Compound	System	Method	Remark	Minimum N–N nearest-neighbour separation [Å]	Minimum N–Si nearest-neighbour separation [Å]	Minimum N–Ta nearest-neighbour separation [Å]	Minimum Si–Si nearest-neighbour separation [Å]	Minimum Si–Ta nearest-neighbour separation [Å]	Minimum Ta–Ta nearest-neighbour separation [Å]
amorphous Ta45Si30N25	melt-quenched	DFT-PBEsol	a learned potential made the glass	2.45	1.73	1.95	2.31	2.47	2.70